V_O complex with 2 N replacing 2 neighboring O, near the a-SiO2/a-InGaZnO4 interface, distance from interface 1 into the amorphous SiO2: 0.3 Å by HISS (remark: one site in one model; involves a charge at which two N have bonded as N2 or its anion; the defect moves or rebonds away from this site; includes a wider rearrangement of the stack; an unsure charge correction; the same calculation in HSE06 missed its lab check) -> (+6/+4) charge transition level above the VBM of amorphous InGaZnO4 1.29 eV, (+4/0) charge transition level above the VBM of amorphous InGaZnO4 2.61 eV
Si on Ga's site near the interface of amorphous Al2O3 on amorphous InGaZnO4, 0.3 Å into the amorphous InGaZnO4 from interface 2, at a site bonded to 5 O by r2SCAN (remark: one site in one model; a metastable level in HSE06; the glass itself may hold the carrier; involves a charge at which the stack's own anions bond to each other; not converged with the cell's size; an unsure charge correction; the same calculation in HSE06 missed its lab check) -> (+3/+2) charge transition level above the VBM of amorphous InGaZnO4 0.28 eV